Simulation summary

Within DFT-r2SCAN, the (100) surface of Fr2WOCl5 in I4mm (7.1 Å film) is found to have a mean nearest-neighbour distance of 2.490 Å, a slab thickness between the outermost nuclei of 6.723 Å and a min. internuclear distance of 1.704 Å.

NaTl2CrCl6(10-10) surface in P-3m1 (17.9 Å film) was studied in DFT-HSE06, where its mean nearest-neighbour distance equals 2.558 Å, its slab thickness between the outermost nuclei equals 16.13 Å and its min. internuclear distance equals 2.333 Å.

Within r2SCAN+D3(BJ), a 2D form of HfZrS2Se2 in C2/m (2 layers) is found to have a mean nearest-neighbour distance of 2.585 Å, a vertical height h between the lowest and highest atoms of 9.268 Å and an average layer-to-layer distance of 6.100 Å.

The (001) surface of CaIr4Si2 in P42/mnm (5.7 Å film) was studied in DFT-r2SCAN, where its mean nearest-neighbour distance equals 2.433 Å, its slab thickness between the outermost nuclei equals 3.941 Å and its min. internuclear distance equals 2.316 Å.

Within DFT-r2SCAN, the (010) surface of MgLa2IrO6 in P21/c (11.2 Å film) is found to have a mean nearest-neighbour distance of 2.065 Å, a slab thickness between the outermost nuclei of 10.44 Å and a min. internuclear distance of 1.912 Å.

Na2TlPS4(100) surface in I-42m (14.1 Å film) was studied in DFT-HSE06, where its mean nearest-neighbour distance equals 2.370 Å, its slab thickness between the outermost nuclei equals 13.15 Å and its min. internuclear distance equals 2.023 Å.

Within DFT-r2SCAN, the (110) surface of Sc5Ru4Au in P4/mmm (4.5 Å film) is found to have a mean nearest-neighbour distance of 2.598 Å, a slab thickness between the outermost nuclei of 3.408 Å and a min. internuclear distance of 2.500 Å.

Ta4Rh(110) surface in I4/m (5.0 Å film) was studied in DFT-r2SCAN, where its mean nearest-neighbour distance equals 2.687 Å, its slab thickness between the outermost nuclei equals 3.484 Å and its min. internuclear distance equals 2.687 Å.

NbMoSi(001) surface in Pnma (8.0 Å film) was studied in DFT-r2SCAN, where its mean nearest-neighbour distance equals 2.532 Å, its slab thickness between the outermost nuclei equals 6.401 Å and its min. internuclear distance equals 2.472 Å.

Within DFT-r2SCAN, the (100) surface of SrCuNiP2 in I-4m2 (12.0 Å film) is found to have a mean nearest-neighbour distance of 2.435 Å, a slab thickness between the outermost nuclei of 10.29 Å and a min. internuclear distance of 2.204 Å.

SrMgPt2Sn(100) surface in I-4m2 (6.5 Å film) was studied in DFT-r2SCAN, where its mean nearest-neighbour distance equals 2.748 Å, its slab thickness between the outermost nuclei equals 4.468 Å and its min. internuclear distance equals 2.600 Å.

Fe4Rh5Zn(110) surface in P4/mmm (4.2 Å film) was studied in DFT-r2SCAN, where its mean nearest-neighbour distance equals 2.493 Å, its slab thickness between the outermost nuclei equals 2.328 Å and its min. internuclear distance equals 2.461 Å.

Pd2Au2Ag3(001) surface in C2/m (12.5 Å film) was studied in DFT-r2SCAN, where its mean nearest-neighbour distance equals 2.808 Å, its slab thickness between the outermost nuclei equals 11.51 Å and its min. internuclear distance equals 2.766 Å.

Within DFT-r2SCAN, Sc4TiO4Se4(100) surface in C2/m (19.7 Å film) is found to have a mean nearest-neighbour distance of 2.228 Å, a slab thickness between the outermost nuclei of 18.51 Å and a min. internuclear distance of 1.861 Å.

Within DFT-r2SCAN, YRh2Zn4(001) surface in P42/mnm (10.3 Å film) is found to have a mean nearest-neighbour distance of 2.574 Å, a slab thickness between the outermost nuclei of 8.288 Å and a min. internuclear distance of 2.507 Å.

Within DFT-HSE06, ordered InP0.8Sb0.2(010) surface in Cm (4.2 Å film) is found to have a mean nearest-neighbour distance of 2.518 Å, a slab thickness between the outermost nuclei of 3.551 Å and a min. internuclear distance of 2.482 Å.

The (101) surface of Nb4CrSi3 in I4/mcm (8.8 Å film) was studied in DFT-PBEsol, where its mean nearest-neighbour distance equals 2.487 Å, its slab thickness between the outermost nuclei equals 7.408 Å and its min. internuclear distance equals 2.134 Å.

MgIr4(110) surface in I4/m (12.9 Å film) was studied in DFT-r2SCAN, where its mean nearest-neighbour distance equals 2.597 Å, its slab thickness between the outermost nuclei equals 11.61 Å and its min. internuclear distance equals 2.546 Å.

Within DFT-r2SCAN, SrRh2Sn2(101) surface in I4/mmm (12.3 Å film) is found to have a mean nearest-neighbour distance of 2.715 Å, a slab thickness between the outermost nuclei of 11.69 Å and a min. internuclear distance of 2.500 Å.

Within DFT-r2SCAN, V5Mo(100) surface in C2/m (11.0 Å film) is found to have a mean nearest-neighbour distance of 2.477 Å, a slab thickness between the outermost nuclei of 9.505 Å and a min. internuclear distance of 2.339 Å.

CoNiCu3(11-20) surface in R3m (6.2 Å film) was studied in DFT-r2SCAN, where its mean nearest-neighbour distance equals 2.407 Å, its slab thickness between the outermost nuclei equals 4.931 Å and its min. internuclear distance equals 2.327 Å.

Within DFT-PBEsol, In3Se(11-20) surface in R-3m (7.8 Å film) is found to have a mean nearest-neighbour distance of 2.861 Å, a slab thickness between the outermost nuclei of 6.175 Å and a min. internuclear distance of 2.740 Å.

LaNiCuGa(11-20) surface in R3m (10.5 Å film) was studied in DFT-r2SCAN, where its mean nearest-neighbour distance equals 2.508 Å, its slab thickness between the outermost nuclei equals 8.748 Å and its min. internuclear distance equals 2.378 Å.

IrPtGe2(001) surface in P21/m (6.2 Å film) was studied in DFT-r2SCAN, where its mean nearest-neighbour distance equals 2.437 Å, its slab thickness between the outermost nuclei equals 5.029 Å and its min. internuclear distance equals 2.422 Å.